Compound  Case  Functional  Remark  Result
NH2/H-terminated Si(100)-(2×1) (one of each per dimer, all NH2 on the same side of the dimer row)  Si atom (bonded to 4 F, and to N of the surface) of intact adsorbed SiF4, θ = 0.85 nm⁻²  r²SCAN ΔSCF on r²SCAN+rVV10 geometries  not checked against measurements  Si 2p3/2 CLS relative to Si coordinated to 4 F in an isolated SiF4 molecule -3.61 eV; Si 2p3/2 BE shift, initial-state part (reference: Si bonded to 4 F in gas-phase SiF4) -1.39 eV; final-state contribution to the Si 2p3/2 core-level shift relative to Si bonded to 4 F in gas-phase SiF4 -2.22 eV
a-InZnO (In:Zn = 1:2)  O atom (bonded to 1 In and 3 Zn at 1.90 to 2.11 Å), quenched structure 3, no defects  r2SCAN  such values missed their lab check; a learned potential made the glass; the sign means little, as η is near 1  C_Q(¹⁷O) -2.57 MHz; EFG asymmetry parameter η 0.95
a-Al2O3 on a-InGaZnO4  Ga atom (bonded to 4 O at 1.82 to 1.92 Å; 2.3 Å from the defect's centre; 1.2 Å into the amorphous InGaZnO4 from the interface) at an O vacancy with added H and F (charge +2; 0.6 Å into the amorphous InGaZnO4 from the interface) in a stack  HSE06  one small model of the interface; includes a wider rearrangement of the stack; an unsure alignment  ground-state intrinsic atomic orbital (IAO) charge on the gallium atom 1.10 e
SiGe (F-43m) with V on 3.12% of the Ge sites (7.3×10²⁰ cm⁻³)  ordered alloy, periodic array of neutral dopants, at the undoped r2SCAN lattice, no spin-orbit coupling  TASK on r²SCAN geometries  not checked against measurements  mean energy of the lowest majority-spin V d level in the valence band (above the valence band edge) -1.27 eV; bottom of the lowest majority-spin V d level in the valence band (above the valence band edge) -1.64 eV; top of the lowest majority-spin V d level in the valence band (above the valence band edge) -1.15 eV; filling of the lowest majority-spin V d level in the valence band 100 %; share on V of the lowest majority-spin V d level in the valence band 33 %
polar orthorhombic (Pca21) Hf0.5Zr0.5O2 with Al on 6.25% of the cation sites and Ta on 6.25% of the cation sites  (001) film at 0% biaxial strain, one quasi-random Hf14Zr14Al2Ta2O64 cell  LDA  not checked against measurements  direction-averaged clamped-strain static permittivity 23.1; κ along the surface normal of the film (static, fixed strain) 24.2; average ion-clamped dielectric constant ε_∞ 5.30; ε_aa(0) at fixed strain, a being the long axis 19.7; ε_b at fixed strain (static) 25.3; static dielectric constant along the polar c axis at fixed strain 24.2
additional Ti atom in carbon-doped oxide (SiCOH) with one methyl per Si atom  electron chemical potential at midgap  r²SCAN+rVV10 on r²SCAN geometries  not checked against measurements; the glass is a bond-switching model; a higher charge may be more stable; no lower charge was tried  lowest-energy charge state 1 e
surface reaction Mo(PF3)5_ads → Mo(PF3)4_ads + PF3_ads on Mo5Si3(110), Si termination  -  RPBE//rev-vdW-DF2  this method puts whole depositions too far uphill  reaction energy at infinite separation of the adsorbed species -1.26 eV
initially bare TiN(100), after 5.6 exchanges per nm² of N for O  one impact of a neutral 25 eV Ar atom, incident along the normal, aimed at a point 0.1 Å from the highest Ti atom, on a line that passes 0.10 Å from Ti 0.2 Å below the top and 1.94 Å from N at the top, slab at 0 K, at the moment of the greatest force on the projectile  RPBE on r²SCAN geometries  not checked against measurements; one trajectory, not a mean  potential energy relative to the slab at rest and the projectile at infinity 16.06 eV
amorphous InGaZnO_x (In/Ga/Zn molar ratio 1/4/1)  O atom (bonded to 3 Ga and 1 Zn; 2.86 Å from the defect) at interstitial H (charge +1; as a hydroxyl; nearest metals Ga at 2.5 Å, Ga at 2.5 Å, Ga at 2.8 Å, Ga at 2.8 Å and In at 3.0 Å)  HSE06 on r²SCAN geometries  such values missed their lab check; a learned potential made the glass  C_Q(¹⁷O) 1.26 MHz
fluorine interstitial defect in amorphous In-Ga-Zn oxide of metal composition In:Ga:Zn = 4:1:1  -  HSE06  a learned potential made the glass; not checked against measurements; a lower hop is often missed; one hop doesn't show how mobile it is  std. dev. over sites of the minimum single-hop F migration energy, charge state -1 0.45 eV
Sc on Al's site near the interface of amorphous Al2O3 on amorphous InGa3Zn2O8  0.1 Å into the amorphous InGa3Zn2O8 from interface 1, at a site bonded to 5 O, Fermi level at the VBM of amorphous InGa3Zn2O8, against hcp Sc and fcc Al  HISS  one site in one model; a hybrid's energy for a metal is a doubtful reference; not checked against measurements  E_f (q = 0) -0.58 eV
inward diffusion of B at the Si-terminated NiSi2(111) surface  2.0 B atoms/nm², from its most stable site up to 2.58 Å deep to that 2.58 to 5.16 Å deep  BEEF-vdW on rescaled rev-vdW-DF2 geometries  not checked against measurements; a host atom moved far off its site; metastable, as a structure with a displaced host atom lies lower; a lower minimum on the outer side makes the barrier from there higher; the saddle leads to a state with a displaced host atom  energy barrier for the entire pathway, neglecting zero-point vibrational energy 0.84 eV